First-principles data

OH on CO-precovered Ir(111) (3.9 CO/nm²), 1.03 nm² surface supercell | RPBE//rev-vdW-DF2 (remark: the same calculation in rev-vdW-DF2 missed its lab check on clean surfaces) | ΔE_form (ref. H2O(g) and H2(g)): 0.79 eV | change in E_ads with respect to the pristine surface (positive = less strongly bound): 0.12 eV
CH2CH2I adsorbed on Ru(0001) precovered with 2.9 CH2CHCH2 per nm², 1.02 nm² cell | rev-vdW-DF2 (remark: this method missed its lab check on clean surfaces; an adsorbed state may be short-lived) | formation energy relative to CH4(g), HI(g) and H2(g): 1.00 eV
Me-amd adsorbed on Al-terminated NiAl(100), Me-amd: N,N'-dimethylacetamidinate | RPBE//rev-vdW-DF2 (remark: the same calculation in rev-vdW-DF2 missed its lab check) | formation energy relative to CH4(g), NH3(g) and H2(g): 3.75 eV
Al(CH3CH(CH2)CH3)(acac) adsorbed on Al/Cu-terminated θ-CuAl2(101), acac: acetylacetonate | RPBE//rev-vdW-DF2 (remark: the same calculation in rev-vdW-DF2 missed its lab check) | formation energy (reference phases: Al(s), CH4(g), H2O(g), H2(g)): 7.92 eV